Simulation summary

a-InGaZnO (In:Ga:Zn = 2:1:3), Zn atom (neighbours O at 1.85, 1.87 and 2.10 Å; nearest metal Zn at 2.64 Å; 2.03 Å from the defect) at an O vacancy with one H 3.5 Å away (charge 0; as H on metal; the missing O was bonded to 1 Ga and 3 Zn; the metals nearest to the vacant site are Zn at 1.6 Å, Zn at 2.0 Å, Zn at 2.0 Å, Zn at 2.2 Å and Zn at 3.2 Å) | r2SCAN meta-GGA (remark: not checked against measurements; a learned potential made the glass; the isotropic part lacks core polarization; this form is never the stable one in HSE06) | isotropic ⁶⁷Zn hyperfine coupling: 38.0 MHz | principal ⁶⁷Zn hyperfine value (smallest in size): 29.6 MHz | principal ⁶⁷Zn hyperfine value (middle in size): 34.9 MHz | principal ⁶⁷Zn hyperfine value (largest in size): 49.4 MHz
Nb_6 cluster on monolayer WS<sub>2</sub>, lowest-energy structure found, unreacted with the surface | DFT (PBEsol) (remark: the same calculation in r2SCAN+rVV10 missed its lab check; the program warned about an electronic state) | binding energy per atom against free atoms (positive if bound): 5.44 eV
the reaction H2* → 2 H* on Al/Ni-terminated NiAl(110) precovered with 14.9 H per nm², 0.94 nm² cell | r²SCAN+rVV10//rev-vdW-DF2 (remark: the same calculation in rev-vdW-DF2 missed its lab check on clean surfaces' barriers; the layer rearranges into a higher form than its reference, and a lower one may exist; DFT didn't follow the whole path) | reverse activation barrier from the separately adsorbed products: 0.71 eV
S substituting for Ni at the coincidence interface of Si-terminated NiSi2(111) with Ta-terminated WC-type TaN(0001), one solute atom per 0.88 nm², matched at 7:12 surface cells, rotated by 10.9°, TaN strained by -1% and -1% | DFT (PBEsol) (remark: the same calculation in r2SCAN missed its lab check; an idealized interface, with no sites tried inside the TaN; the conductor would break within itself first) | Rice-Wang change in the work of separation per solute atom (negative if embrittling) (solute on the TaN fracture surface): -3.14 eV
the aqueous equilibrium [Mn(C2H4NO2)(H2O)4]⁺ ⇌ [Mn(C2H4NO2)(OH)(H2O)3] + H⁺, ligand, in any protonation state: glycinate | r²SCAN-D4/SMD//B3LYP-D4 with 12 explicit outer waters (remark: the same calculation in ωB97M-V/SMD missed its lab check; the method's mean absolute error on like measurements is 2.6 log units) | pKa at 25 °C: 7.1
Ru replacing Co at the commensurate interface of B20 CoSi(001) with O-terminated α-quartz SiO<sub>2</sub>(0001), 1.54 nm² of interface per solute atom, surface cell ratio 8:7, relative rotation 0°, residual SiO<sub>2</sub> strain 2.9% / 1.8% | RPBE (remark: the same calculation in r2SCAN missed its lab check; an idealized interface, with no sites tried inside the SiO2; the partner has distorted; the host has moments that may be an artifact; the interface was relaxed in a higher electronic state; the conductor would break within itself first; the fracture surfaces are metastable; the bare oxygen-rich face may have a lower form) | Rice-Wang change in the work of separation per solute atom (negative if embrittling) (solute on the CoSi fracture surface): -0.18 eV
bare θ-TaN(0001), ending in Ta, O atom (in C2H3O; bonded to C, and to 3 Ta of the surface) of reacted acetic acid (split into C2H3O (on Ta), O (on Ta) and H (on Ta)), coverage 1.12 per nm² | r²SCAN+rVV10 (remark: the surface is metastable, as it has a lower form; other products may be lower) | bond length O-C: 1.44 Å | shortest bond length O-Ta (to the surface): 2.20 Å | longest bond length O-Ta (to the surface): 2.25 Å | height above the adsorbate-free surface's top heavy atom: 1.4 Å
amorphous HfO<sub>2</sub> surface at a coverage of 6.7 F atoms per nm², surface Hf atom (bonded to 5 O and F, and to C of the adsorbate; 3.4 Å below the adsorbate-free surface's top heavy atom) beside intact adsorbed Ru(EtCp)2, at a coverage of 0.84/nm² | r²SCAN ΔSCF on r²SCAN+rVV10 geometries (remark: its lab check passed, but had no case like this; one small patch, and a learned potential made the glass; the surface is metastable, as it has a lower form; less sure, as electrons probably drifted into a level that the hole pulls down; less sure for a transition metal in a compound) | core-level Hf 4f7/2 binding-energy shift (relative to the substrate's own line): 0.57 eV | final-state (screening) part of the Hf 4f7/2 shift (relative to the substrate's own line): -0.04 eV
Nb diffusion in bulk Cu | RPBE (remark: the same calculation in r2SCAN missed its lab check) | energy of the substitutional Nb above the most stable state of Nb there: 0.00 eV | energy of the pair of substitutional Nb and a vacancy on Cu sites above the most stable state of Nb there: 0.96 eV
substitutional Cl at the O site in amorphous InGaZnO<sub>4</sub> quenched at 270 K/ps | HSE06 (relaxed in HSE06) (remark: a learned potential made the glass; not checked against measurements) | standard deviation over sites of the Fermi level, counted upwards from the conduction band minimum, at which the ion takes two electrons and parts into a neutral O vacancy and a distant ion (charge +1): 0.39 eV
α-quartz silica (P3<sub>2</sub>21), zirconium-oxygen pair (Zr<sub>Si</sub>–O<sub>i</sub>), net spin moment: 2 μB for charge +2, 1 μB for charge +1 | HSE06 hybrid DFT (remark: it has rearranged away from the named sites; such values missed their lab check) | relaxation energy (charge +1, from the geometry of charge +2): 1.98 eV
oxygen vacancy near the interface between amorphous Al<sub>2</sub>O<sub>3</sub> and ZnO(11-20), 2.4 Å into the ZnO from interface 2, site bonded to 4 Zn | r2SCAN meta-GGA (remark: one site in one model; not converged with the cell's size; the same calculation in HSE06 missed its lab check) | effective correlation energy U (charge +1): -0.39 eV
2×1-reconstructed diamond(001) surface, otherwise fully H-terminated, reaction C2H4(g) → C2H4* (addition to dangling bonds; one C atom bonds to each site) at the two atoms of one dimer (bare C and bare C), 1.01 nm² supercell | RPBE//r²SCAN+rVV10 (remark: not checked against measurements) | adsorption energy before reaction (negative if bound): 0.10 eV | reaction energy (from the separated reactants to the product): -2.15 eV
bare TiN (100) substrate, F atom (bonded to Ta) of intact adsorbed TaF5, at a coverage of 0.86/nm² | r²SCAN ΔSCF on r²SCAN+rVV10 geometries (remark: its lab check passed, but had no case like this) | core-level F 1s binding energy (from the Fermi level, calibrated to one measured line): 684.91 eV
W-O bond breaking by HF(aq) plus H<sub>3</sub>O⁺(aq) in WO<sub>3</sub> modeled as a WO<sub>2</sub>(OH)-OWO<sub>2</sub>OH cluster, 3 additional explicit water molecules, 1 M preassociated etchant, incoming ligand binds to the metal first | ωB97M-V/SMD//B3LYP-D4 (remark: this method missed its lab check; no saddle was found, so a constrained structure stands in for it; includes the metal's uptake of water; the metal may hold too few waters; forms with a further bridge, which can be much lower, were left out) | Gibbs energy of the second transition state relative to the separated reactants (W-O breaks, 25 °C): -15.5 kJ/mol
bond-breaking step that turns adsorbed CHN(CH)CH<sub>2</sub>CHN into adsorbed CHN(CH)CHCHN plus hydrogen adatom on Co/Si-terminated CoSi<sub>2</sub>(110) | rev-vdW-DF2 (remark: not checked against measurements) | reaction energy (each species adsorbed separately): 0.04 eV